Computed values

formula  space group  case  functional  remark  result
the gas-phase protolysis NbI5 + HN(CH3)2 → Nb(N(CH3)2)I4 + HI  -  -  PW6B95-D3(BJ)//ωB97X-D3(BJ)  the same calculation in ωB97M-V missed its lab check on transition metals' reaction enthalpies  298 K reaction enthalpy -3.6 kJ mol⁻¹
one-layer CuYP2S6 sheet adopting the CuInP2S6 structure  -  in a form with the mobile ion in the middle plane, moved towards the phosphorus, on the polar form's lattice  r2SCAN meta-GGA  not checked against measurements  relative energy (polar phase taken as zero) 179.75 meV per 10-atom cell
intermediate of the gas-phase ligand exchange PtH2(MeCp)(CH3) + AlH3 → PtH3(MeCp) + AlH2(CH3)  -  singlet, with both the old and the new bonds  PW6B95-D3(BJ)//ωB97X-D3(BJ)  not checked against measurements  H_rel (298 K, separated reactants as zero) -28.9 kJ mol⁻¹
the gas-phase ligand exchange PtH(CH3)(CO)2 + BH3 → PtH2(CO)2 + BH2CH3  -  -  r2SCAN-D4//ωB97X-D3(BJ)  not checked against measurements  enthalpy of activation at 298 K (singlet pathway, from separated reactants) -8.6 kJ mol⁻¹
rock salt AlN with In on 4.17% of the cation sites and La on 4.17% of the cation sites  -  stress-free, one quasi-random Al44In2La2N48 cell  HSE06 on r2SCAN+rVV10 geometries  not checked against measurements  VBM position with the wurtzite VBM as zero, anion-aligned 0.43 eV; conduction band minimum relative to that of the wurtzite phase, anion-aligned 0.92 eV
amorphous phase of GeO2  -  one H2O molecule, at one cell's lowest site, centred 2.51 Å from the nearest atom of the undisturbed glass, closest contact H to O 1.62 Å  r2SCAN+rVV10  not checked against measurements; a learned potential made the glass  insertion energy (from the gas phase, negative when bound) -1.01 eV; zero-point vibrational energy (ZPVE) correction to the solution energy 0.12 eV
Si3H8* on Si-terminated TaSi2(10-12) precovered by CH3O* at 7.9 nm⁻²  -  1.53 nm² cell  RPBE//rev-vdW-DF2  the same calculation in rev-vdW-DF2 missed its lab check on clean surfaces; the surface itself rearranges; the layer rearranges into a lower form than its reference; an adsorbed state may be short-lived; it may split as it lands; the layer has a lower arrangement that the search missed; the search may have missed a lower arrangement of the layer; may include a further rebuilding of the surface  adsorption energy ΔE_ads (exothermic negative) 0.24 eV
HF-aided breaking of the Si-F bond of SiH3-F by H2O under aqueous conditions  -  3 further explicit waters, etchant at 1 mol/L, associative path  ωB97M-V/SMD//B3LYP-D4  this method missed its lab check  ΔG of the product complex vs. separated reactants (25 °C) 42.8 kJ mol⁻¹
a 5-atom Pt cluster on bare NiAl(110)  -  lowest form found, unreacted with the surface  RPBE  the same calculation in r2SCAN+rVV10 missed its lab check; a larger cell may hold a lower, longer shape; rests on an intact structure that is metastable against reacting with the surface  cluster binding energy per atom vs. separated adatoms on the surface (positive = bound) 0.14 eV; E_(N−1) + E1 − EN (adsorbed clusters and isolated adatom) 0.16 eV; E/atom above the bulk metal -0.03 eV; cluster binding energy per atom with respect to atoms in vacuum (> 0 if bound) 4.86 eV; binding energy relative to separate adsorbed clusters of 3 and 2 atoms (positive if bound) 0.22 eV
CH4* on Si-terminated NbSi2(10-12) precovered by CH3* at 7.8 nm⁻²  -  1.53 nm² cell  optB88-vdW//rev-vdW-DF2  the same calculation in rev-vdW-DF2 missed its lab check on clean surfaces; the surface itself rearranges; may include a further rebuilding of the surface  adsorption energy ΔE_ads (exothermic negative) -0.20 eV; ΔΔE_ads vs. clean surface (positive = weaker binding) -0.03 eV
Rh  Fm-3m, No. 225  interstitial N paired with Cu substituting for Rh, 108-site supercell  RPBE on rescaled r2SCAN geometries  not checked against measurements; only an order of magnitude, with no vibrational entropy  log10 of the equilibrium association constant K = [XY]/([X][Y]) in dilute solution at 100 °C (pair and free-solute concentrations per host atom) 3.3; log10 of the equilibrium association constant K = [XY]/([X][Y]) in dilute solution at 400 °C (pair and free-solute concentrations per host atom) 2.4
polar orthorhombic HfO2  Pca21, No. 29  Ta_Hf–Sr_Hf, charge 0, spin 1/2, about C1 symmetry, nucleus: O with 1 O at 2.08 Å and 4 Hf at 2.19 to 2.31 Å, 2.08 Å from the atom with the most spin  r2SCAN on HSE06 geometries  this charge is never the stable one; the electron may be partly the host's own; in a test radical the isotropic part was over 25% off the all-electron value  ¹⁷O A_iso -87.0 MHz; ¹⁷O dipolar hyperfine coupling T (A∥ = a_iso + 2T) -57.8 MHz
gas-phase dissociative ionization e⁻ + Zr(NHtBu)(OMe)3 → Zr(OMe)3⁺ + NHtBu + 2 e⁻  -  -  r2SCAN-D4//ωB97X-D3(BJ)  not checked against measurements  thermochemical reaction threshold ΔE(0 K) 9.63 eV
isolated In adatom at the A step of stepped Re(0001) (square microfacet)  -  -  transition-state theory on PBEsol with r2SCAN+rVV10's prefactor  the same calculation in r2SCAN+rVV10 missed its lab check on barriers  hopping rate per path along the step edge, at its foot, at 25 °C 5e+06 s⁻¹; hopping rate per path along the step edge, at its foot, at 100 °C 7e+07 s⁻¹; hopping rate per path along the step edge, at its foot, at 250 °C 1.4e+09 s⁻¹; hopping rate per path along the step edge, at its foot, at 400 °C 7.4e+09 s⁻¹
amorphous Ga-Zn oxide (Ga:Zn = 5:1)  -  O atom (bonded to 2 Ga and 1 Zn; 2.90 Å from the defect) at interstitial H (charge +1; as a hydroxyl; nearest metals Ga at 2.4 Å, Zn at 2.5 Å, Ga at 3.0 Å, Ga at 3.1 Å and Ga at 3.2 Å)  r2SCAN meta-GGA  such values missed their lab check; a learned potential made the glass  C_Q (e²qQ/h) of ¹⁷O 5.50 MHz; ηQ 0.12
dissociation of adsorbed BH3 into adsorbed BH2 and H on O-precovered Ru(0001) (11.8 O atoms per nm²)  -  1.02 nm² cell  harmonic transition-state theory on RPBE//rev-vdW-DF2  -  log10 kf(200 °C) in s⁻¹ 11.9; log10 kf(300 °C) in s⁻¹ 12.1; log10 kf(400 °C) in s⁻¹ 12.3; log10 of the reverse rate constant in s⁻¹ at 300 °C, per site at unit coverages 11.5
adsorbate-free Mo(110) surface  -  ordered monolayer of the thiol C6H6S (R-SH → RS* + ½ H2, R = phenyl), 4.09 molecules per nm², 2 per cell  rev-vdW-DF2  this kind of calculation missed its lab check; such tilts were far too large; a ring has leant over, and binds through its carbons  average angle between the molecular tails and the surface normal 42 °
amorphous phase of InGaZnO4 (3 K/ps quench)  -  In atom (bonded to 6 O; to 5 O without the defect; 2.72 Å from the defect) at interstitial H (charge -1; as a hydroxyl; nearest metals Zn at 2.5 Å, In at 2.6 Å, In at 2.7 Å, In at 2.7 Å and In at 2.7 Å)  LAK on r2SCAN geometries  such values missed their lab check, which had only other elements; a learned potential made the glass; metals trap two of the electrons, and in HSE06 such forms are almost never as stable as charge +1; includes a lasting rearrangement of the glass  ¹¹⁵In nuclear quadrupole coupling constant (C_Q) 179 MHz
the aqueous cleavage of the Ge-O bond of Ge(OH)3-OGe(OH)3 (a cluster model of GeO2) by HF2⁻  -  1 further explicit water, etchant at 1 mol/L, associative path  ωB97M-V/C-PCM//B3LYP-D4  this method missed its lab check; with so few waters the barrier may be far off  effective activation Gibbs energy at 25 °C (maximum rise above the lowest preceding minimum, reactants included) 21.2 kJ mol⁻¹; base-10 logarithm of the per-bond Eyring rate in s⁻¹ at 25 °C and an etchant concentration of 1 mol L⁻¹ 9.1
α-quartz SiO2  P3221, No. 154  S_O–P_Si, charge 0, spin 1/2, about C1 symmetry, nucleus: Si with 3 O at 1.61 to 1.62 Å and 1 S at 2.06 Å, 3.32 Å from the atom with the most spin  PBEsol on HSE06 geometries  this charge is never the stable one  net spin within the atom's Voronoi cell 0.010 electrons
the aqueous cleavage of the Zr-O bond of Zr(OH)3-OZr(OH)3 (a cluster model of ZrO2) by HF2⁻  -  no further explicit waters, etchant at 1 mol/L, a path on which the metal first binds the new group  PBE0-D3(BJ)/SMD//B3LYP-D4  this method missed its lab check; the change with temperature is unreliable; the metal has fewer neighbors than in many solids, so may react far more easily than its film; the metal may hold too few waters; with so few waters the barrier may be far off; ωB97M-V's barriers on metals are below measured ones; forms with a further bridge, which can be much lower, were left out  base-10 logarithm of the per-bond Eyring rate in s⁻¹ at 80 °C and an etchant concentration of 1 mol L⁻¹ 3.2
interstitial H in the near-interface region of the Al2O3/In-terminated InAs(001) system  -  1.0 Å into the InAs from interface 2, the lower cation-terminated (001) face of InAs against Al2O3, bonded to 1 O at charge +1, bonded to 1 In at charge -1  HISS  one site in one model; shallow levels aren't counted  q (E_VBM ≤ EF ≤ E_CBM, InAs) 1 e
reaction Si2H6* → 2 SiH3* on Si-terminated PtSi(011) (axes b < a < c) precovered with 17.7 Pt per nm²  -  1.58 nm² cell  RPBE//rev-vdW-DF2  a bond is so stretched that an adsorbate may be little more than its pieces; only an estimate, as no saddle converged; a reactant or product has no intact minimum  reverse activation energy relative to the separately adsorbed products 3.22 eV
amorphous silicon oxycarbide with 9% C and no H (modelled as Si42C10O64)  -  reaction Si-C + H2S → Si-SH + H-C of one molecule with one Si-C bond, lowest found in a search over such bonds  r2SCAN on r2SCAN+rVV10 geometries  barely checked against measurements; the glass is a bond-switching model; probably about 0.2 eV too low, to judge by coupled cluster on molecules  transition-state energy relative to the gas-phase molecule and pristine glass 1.88 eV
HfZrO4 (hafnium zirconium oxide)  P21, No. 4  Li_Zr, an ordered alloy  DD-RSH-CAM  -  Li–O nearest-neighbour bond length for charge -3 2.02 Å; Li dopant offset from the lattice site at q = -3 0.32 Å
isolated Al adatom at the A step of stepped Ir(111) (square microfacet)  -  -  r2SCAN+rVV10  this method missed its lab check on metal adatoms  step-foot adsorption energy, E_ads = E(slab+atom) − E(slab) − E(atom) -6.273 eV
MoN (molybdenum nitride)  Pnma, No. 62  P_i, most stable site, P taken from P2 gas  PBEsol on rescaled r2SCAN geometries  not checked against measurements; the defect's cell may have distorted, which slightly raises its energy; the small cell strains the interstitial, raising its energy  heat of solution without zero-point correction 3.48 eV; heat of solution with the ZPE correction calculated in r2SCAN 3.54 eV
4H-SiC  P63mc, No. 186  Ti_Si–Be_Si, 4H polytype, charge 0, spin 1, on the hexagonal site of Si and the quasi-cubic site of Si, about Cs symmetry, nucleus: Si with 4 C at 1.86 to 1.90 Å, 1.86 Å from the atom with the most spin, mean of 2 alike  HSE06 hybrid DFT  the isotropic part lacks core polarization  Si-29 contact hyperfine constant 12.7 MHz; anisotropic ²⁹Si hyperfine constant b (A∥ = a + 2b) 0.21 MHz
a-Ga-Zn-O (cation ratio Ga:Zn = 2:1)  -  O atom (bonded to 3 Ga; 3.27 Å from the defect) at an O vacancy holding two H (charge +2; as one H on metal and a hydroxyl; the missing O was bonded to 2 Ga and 2 Zn; nearest metals Ga at 1.9 Å, Zn at 1.9 Å, Ga at 2.4 Å, Zn at 2.5 Å and Zn at 3.3 Å)  r2SCAN meta-GGA  such values missed their lab check; a learned potential made the glass  C_Q (e²qQ/h) of ¹⁷O 4.92 MHz; ηQ 0.24
reaction of adsorbed Si2H6 with adsorbed I to form adsorbed SiH3SiH2 and HI on the Si-terminated (210) surface of HfSi (lattice constants b < c < a)  -  -  rev-vdW-DF2  not checked against measurements; an adsorbate has partly split  energy of reaction with all species adsorbed separately 1.09 eV
amorphous mixed oxide of indium, gallium and zinc in the atomic proportions 3:2:1  -  O atom (bonded to 1 In and 2 Ga; 3.82 Å from the defect) at an O vacancy holding one H (charge +1; as H on metal; the missing O was bonded to 1 In, 1 Ga and 1 Zn; nearest metals Ga at 1.7 Å, In at 2.0 Å, Zn at 3.2 Å, Ga at 3.2 Å and In at 3.7 Å)  HSE06 on r2SCAN geometries  such values missed their lab check; a learned potential made the glass; includes a lasting rearrangement of the glass  C_Q (e²qQ/h) of ¹⁷O 5.84 MHz
CdTe (F-43m) with Na on 6.25% of the Cd sites (9.0×10²⁰ cm⁻³)  -  periodic array of neutral dopants, at the undoped r2SCAN+rVV10 lattice, no spin-orbit coupling  r2SCAN meta-GGA  not checked against measurements  ΔEV on doping (host-core aligned) 0.064 eV; unfolded weight at the valence band edge Ev 97 %; VBM weight on Na 0.1 %; CBM shift upon doping, with host-core alignment 0.196 eV; remaining spectral weight at the bottom of the conduction band 94 %; fraction of the conduction band edge state on sodium 0.4 %